First-principles data

We ran linear response in PBEsol on LaIr2Al (R-3m) and found that its EPC constant λ is 0.47.
When YTaC2 (No. 166) is calculated with linear response in PBEsol, the EPC constant λ is 0.27.
We ran linear response in PBEsol on Sr2Cd (No. 139) and found that its EPC constant λ is 0.21.
We ran linear response in PBEsol on RaAc3 (No. 221) and found that its EPC constant λ is 1.14.
When Li2Zr2P3 (R-3m) is calculated with linear response in PBEsol, the EPC constant λ is 0.38.
When Na2Ti2As2H (No. 139) is calculated with linear response in PBEsol, the EPC constant λ is 0.19.
When LaRh4Al6 (P-6m2) is calculated with linear response in PBEsol, the EPC constant λ is 0.40.
We ran linear response in PBEsol on LaCuSn3 (No. 107) and found that its EPC constant λ is 0.91.
We ran linear response in PBEsol on Sc2CuAl3 (No. 166) and found that its EPC constant λ is 0.31.
We ran linear response in r2SCAN on IrAs2 (No. 205) and found that its EPC constant λ is 1.77.
When Ti2TaGe (No. 123) is calculated with linear response in PBEsol, the EPC constant λ is 0.47.
We ran linear response in PBEsol on CaPtP (I41md) and found that its EPC constant λ is 0.43.
We ran linear response in PBEsol on TlCu4Se3 (No. 123) and found that its EPC constant λ is 0.26.
When LiZnAl2 (No. 123) is calculated with linear response in PBEsol, the EPC constant λ is 0.39.
We ran linear response in PBEsol on Hf2CN (No. 166) and found that its EPC constant λ is 0.42.
We ran linear response in PBEsol on Os2TiAl (No. 225) and found that its EPC constant λ is 0.35.
When Li2MgIn (No. 225) is calculated with linear response in PBEsol, the EPC constant λ is 0.38.
When Ba3Pd (No. 164) is calculated with linear response in PBEsol, the EPC constant λ is 0.19.
We ran linear response in PBEsol on IrHg4 (No. 229) and found that its EPC constant λ is 0.57.
When Li2ZnGe (P63/mmc) is calculated with linear response in PBEsol, the EPC constant λ is 0.20.
We ran linear response in r2SCAN on YC4 (No. 63) and found that its EPC constant λ is 0.27.
We ran linear response in PBEsol on Ti2MoGa (No. 225) and found that its EPC constant λ is 0.33.
We ran linear response in PBEsol on B2 LaMg (No. 221) and found that its EPC constant λ is 0.49.
We ran linear response in r2SCAN on TiCuAl2 (No. 123) and found that its EPC constant λ is 0.19.
We ran linear response in PBEsol on AgAu5 (P4/mmm) and found that its EPC constant λ is 0.16.
We ran linear response in PBEsol on RaRu2Sb2 (No. 139) and found that its EPC constant λ is 0.22.
We ran linear response in PBEsol on BaRhPbBi (Cmcm) and found that its EPC constant λ is 0.56.
When BaPdSi3 (I4mm) is calculated with linear response in PBEsol, the EPC constant λ is 0.48.
When Ca3GeN (Pm-3m) is calculated with linear response in PBEsol, the EPC constant λ is 0.42.
When Y2BeGe2 (No. 127) is calculated with linear response in PBEsol, the EPC constant λ is 0.36.
We ran linear response in PBEsol on Ti4In2CN (No. 164) and found that its EPC constant λ is 0.27.
When C11b NbSi2 (I4/mmm) is calculated with linear response in PBEsol, the EPC constant λ is 0.32.